Simulation summary

[LAK on r²SCAN geometries] amorphous oxide with a metal composition of In:Ga:Zn = 4:1:1, O atom (bonded to 3 In and 1 Zn at 2.00 to 2.29 Å), pristine, quenched model 1 (remark: such values missed their lab check; a learned potential made the glass): ¹⁷O C_Q = -1.96 MHz